(001) B20 NiSi surface, 6.7 Å thick film | LDA | density of states within about 0.2 eV of the Fermi level 0.378 states/eV per atom
(10$\bar{1}$0) TiMoN$_{2}$ surface (P$\bar{3}$m1, no. 164), 7.4 Å thick film | PBEsol | density of states within about 0.2 eV of the Fermi level 0.579 states/eV per atom
Ta$_{2}$RuCo (P4/mmm, no. 123) | PBEsol (remark: not the ground state) | density of states within about 0.2 eV of the Fermi level 1.098 states/eV per atom | spin polarisation near the Fermi level -10.76 % | shear modulus (Hill average) 52.28 GPa | Young's modulus (Hill average) 145.6 GPa | elastic constant C11 309.8 GPa | elastic constant C12 186.6 GPa
(110) Ta surface (Im$\bar{3}$m, no. 229), 18.6 Å thick film | PBE | density of states within about 0.2 eV of the Fermi level 1.300 states/eV per atom
(100) In$_{2}$BP$_{2}$As surface (I$\bar{4}$m2, no. 119), 7.6 Å thick film | r2SCAN | density of states within about 0.2 eV of the Fermi level 0.161 states/eV per atom
(10$\bar{1}$0) Mg$_{2}$Sc surface (P6$_{3}$/mmc, no. 194), 11.1 Å thick film | PBEsol | density of states within about 0.2 eV of the Fermi level 1.225 states/eV per atom
(100) Y$_{2}$Pd$_{2}$Pb surface (P4/mbm, no. 127), 7.7 Å thick film | vdW-DF-cx (remark: doubtful) | density of states within about 0.2 eV of the Fermi level 0.691 states/eV per atom
(10$\bar{1}$0) AuCuSn$_{2}$ surface (P$\bar{3}$m1, no. 164), 7.5 Å thick film | PBE | density of states within about 0.2 eV of the Fermi level 0.567 states/eV per atom
InSbTe$_{3}$ (R3m, no. 160) | LDA (remark: doubtful) | density of states within about 0.2 eV of the Fermi level 0.189 states/eV per atom
TaSi2, (001) film, about 8 Å thick, with Ge for the outermost Si | r2SCAN+D3(BJ) | density of states within about 0.2 eV of the Fermi level 0.516 states/eV per atom
(100) TiNbO$_{4}$ surface (Cmmm, no. 65), 6.6 Å thick film | r2SCAN | density of states within about 0.2 eV of the Fermi level 0.401 states/eV per atom
(001) α-ZrSi surface (Pnma, no. 62), 5.3 Å thick film | r2SCAN | density of states within about 0.2 eV of the Fermi level 0.917 states/eV per atom